DFT results

[HSE06] Hf2CN (space group R3m), B on the C site, 1 in every 7 substituted: density of electronic states g(E) within roughly 0.4 eV on either side of the Fermi level = 0.274 states/eV per atom
[rVV10] Sr4BiTe3 (space group Pm-3m), I on the Te site, 1 in every 12 substituted (remark: doubtful: it includes the strain energy of another functional's geometry): substitutional energy = -1.15 eV